{"compound": "SrNi2(AsO4)2·2H2O", "space_group": "C2/m", "method": "r²SCAN+U", "separation of the two highest valence bands in the VBM spin channel [eV]": 0.21}
{"compound": "KNa2PuBr6", "space_group": "R3", "method": "r²SCAN+rVV10", "separation of the two highest valence bands in the VBM spin channel [eV]": 0.21, "energy separation between the spin-up and spin-down valence-band maxima [eV]": 1.78}
{"compound": "CaCu2V2O8", "space_group": "P2_1/c", "method": "r²SCAN", "separation of the two highest valence bands in the VBM spin channel [eV]": 0.00}
{"compound": "KV4(P4O13)(PO4)(P2O7)", "space_group": "P-1", "method": "r²SCAN+U", "separation of the two highest valence bands in the VBM spin channel [eV]": 0.06}
{"compound": "Ba2NdWO6", "space_group": "C2/m", "method": "r²SCAN+U", "separation of the two highest valence bands in the VBM spin channel [eV]": 2.42}
{"compound": "LiCrP2S7", "space_group": "C2", "method": "r²SCAN+rVV10", "separation of the two highest valence bands in the VBM spin channel [eV]": 0.06}
{"compound": "MgNiGe2O6", "space_group": "C2/c", "method": "r²SCAN+U", "separation of the two highest valence bands in the VBM spin channel [eV]": 0.00}
{"compound": "K2PaMoO6", "space_group": "I4/mmm", "method": "r²SCAN", "separation of the two highest valence bands in the VBM spin channel [eV]": 1.98}
{"compound": "MgMn2V4O12", "space_group": "C2", "method": "r²SCAN+U", "separation of the two highest valence bands in the VBM spin channel [eV]": 0.10}
{"compound": "CuTa2(P2O7)3", "space_group": "P2_1/c", "method": "r²SCAN", "separation of the two highest valence bands in the VBM spin channel [eV]": 0.00, "energy separation between the spin-up and spin-down valence-band maxima [eV]": 0.76}
{"compound": "Ra2CrUO6", "space_group": "Fm-3m", "method": "r²SCAN+U", "separation of the two highest valence bands in the VBM spin channel [eV]": 0.97, "energy separation between the spin-up and spin-down valence-band maxima [eV]": 0.24}
{"compound": "Ba2MnTaO6", "space_group": "I4/mmm", "method": "r²SCAN+U", "separation of the two highest valence bands in the VBM spin channel [eV]": 0.99}
{"compound": "C23H24Cl2CoN5O2P", "space_group": "P1", "method": "r²SCAN+rVV10", "separation of the two highest valence bands in the VBM spin channel [eV]": 0.07, "energy separation between the spin-up and spin-down valence-band maxima [eV]": 0.49}
{"compound": "NaPt(SO4)2", "space_group": "C2/m", "method": "r²SCAN", "separation of the two highest valence bands in the VBM spin channel [eV]": 0.24}
{"compound": "K2NpO2Cl4", "space_group": "C2/m", "method": "r²SCAN+rVV10", "separation of the two highest valence bands in the VBM spin channel [eV]": 0.65, "energy separation between the spin-up and spin-down valence-band maxima [eV]": 0.61}
{"compound": "RbRhVCl6", "space_group": "P312", "method": "r²SCAN+U+rVV10", "separation of the two highest valence bands in the VBM spin channel [eV]": 0.00, "energy separation between the spin-up and spin-down valence-band maxima [eV]": 1.17}
{"compound": "RbFe2AuBr8", "space_group": "P-1", "method": "r²SCAN+U+rVV10", "separation of the two highest valence bands in the VBM spin channel [eV]": 0.03}
{"compound": "Mn2ZrF8", "space_group": "I-4", "method": "r²SCAN+U", "separation of the two highest valence bands in the VBM spin channel [eV]": 0.00}
{"compound": "AgMgPt2O6", "space_group": "Cmmm", "method": "r²SCAN", "separation of the two highest valence bands in the VBM spin channel [eV]": 0.74}
{"compound": "GdPoCl", "space_group": "P4/nmm", "method": "r²SCAN+rVV10", "separation of the two highest valence bands in the VBM spin channel [eV]": 0.00}
{"compound": "BaFe2(PO4)2", "space_group": "P1", "method": "r²SCAN+U", "separation of the two highest valence bands in the VBM spin channel [eV]": 0.22}
{"compound": "vanadium(IV) bromide", "space_group": "P-42m", "method": "r²SCAN+U+rVV10", "separation of the two highest valence bands in the VBM spin channel [eV]": 0.92}
{"compound": "SrAgF5", "space_group": "C2/c", "method": "r²SCAN", "separation of the two highest valence bands in the VBM spin channel [eV]": 0.06}
{"compound": "In3CrF6", "space_group": "Fm-3m", "method": "r²SCAN+U", "separation of the two highest valence bands in the VBM spin channel [eV]": 0.00}